Calculated properties

* BaZn2(PO4)2 [P2_1/c], v_O center, Wyckoff site 4e at 0.44, 0.65, 0.62, growth conditions giving the lowest defect formation energy: r2SCAN with HSE06 band edges (remark: further charges may be stable) formation energy with Fermi level at valence band top (charge +2) -3.52 eV
* Ti6AuBi2 [P-62m]: r2SCAN with spin–orbit coupling orbital moments (spins along a, Au) 0.006 μB